Simulation summary

r2SCAN+rVV10 predicts that the reaction O-[C4H12NSi]* + Hf(NMe2)4 → O-Hf(NMe2)3* + [C4H12NSi]NMe2 (Hf(NMe2)4 = tetrakis(dimethylamido)hafnium) at a full inhibitor layer of bis(dimethylamino)dimethylsilane (bound by SiMe2(NMe2)2 + H* → SiC4H12N* + C2H7N; 2.1 per nm²), less one molecule per cell, on a-SiO$_{2}$ with a surface OH coverage of 4.1 per nm² (1.45 nm² of surface per supercell) (remark: one patch of a glass that a learned potential made; the reference layer relaxed to a lower form; the slab has a lower form) has a Bader atomic charge of the O atom taking part in the reaction, at the transition state of -1.68 e, a Bader atomic charge of the Si atom taking part in the reaction, at the transition state of 3.06 e, a Bader atomic charge of the Hf atom taking part in the reaction, at the transition state of 2.42 e and a Bader atomic charge of the N atom taking part in the reaction, at the transition state of -1.27 e.

r2SCAN+rVV10 gives the reaction O-H* + MoOCl4 → O-MoOCl3* + HCl at a full inhibitor layer of (dimethylamino)trimethylsilane (bound by SiMe3(NMe2) + H* → SiC3H9* + C2H7N; 2.7 per nm²), less one molecule per cell, on a-Al$_{2}$O$_{3}$ with a surface OH coverage of 7.2 per nm² (1.11 nm² of surface per supercell) (remark: one patch of a glass that a learned potential made; the slab has a lower form) a Bader atomic charge of the O atom taking part in the reaction, at the transition state of -1.19 e, a Bader atomic charge of the H atom taking part in the reaction, at the transition state of 0.50 e, a Bader atomic charge of the Mo atom taking part in the reaction, at the transition state of 2.51 e and a Bader atomic charge of the Cl atom taking part in the reaction, at the transition state of -0.55 e.